ScPd6Au2 [P42/mnm]
functional: r²SCAN
average Bader volume of Sc: 9.7 Å3
average Bader volume of Pd: 16.0 Å3
average Bader volume of Au: 18.3 Å3

Ba2AlSi [P21/m]
functional: r²SCAN
average Bader volume of Ba: 32.9 Å3
average Bader volume of Al: 31.0 Å3
average Bader volume of Si: 42.5 Å3

MgTi₃O₆ [R3̄]
functional: r2SCAN+U
average Bader volume of Mg: 4.6 Å3
average Bader volume of Ti: 7.7 Å3
average Bader volume of O: 13.5 Å3

HoCo₂Si₂ [I4/mmm]
functional: r²SCAN
average Bader volume of Ho: 14.7 Å3
average Bader volume of Co: 13.6 Å3
average Bader volume of Si: 14.7 Å3